First-principles data

formula & space group & case & theory & remark & result \\
\hline
V$_5$Pd & No. 12 & Cr-for-vanadium substitution (site 2 of 3), 1 in 20 & DFT-HSE06 & - & average DOS within approximately ±0.4 eV of the Fermi level 0.625 states/eV per atom \\
ordered Hf$_{0.5}$Zr$_{1.5}$SnN & No. 156 & neutral Zr-on-Hf antisite, 32-atom cell & TPSS & doubtful & average DOS within approximately ±0.4 eV of the Fermi level 0.475 states/eV per atom \\
TaMoSi$_2$C$_4$ & No. 156 & W-for-Mo substitution, 1 in 4 & rev-vdW-DF2 & - & average DOS within approximately ±0.4 eV of the Fermi level 0.352 states/eV per atom \\
Co$_6$ZrSi$_4$ & No. 187 & neutral Si vacancy (6-fold site), 33-atom cell & DFT-r2SCAN & doubtful & average DOS within approximately ±0.4 eV of the Fermi level 0.538 states/eV per atom; spin polarisation in the vicinity of the Fermi level -10.39 %; net spin magnetic moment per cell 5.159 Bohr magnetons; largest on-site spin moment 1.458 Bohr magnetons \\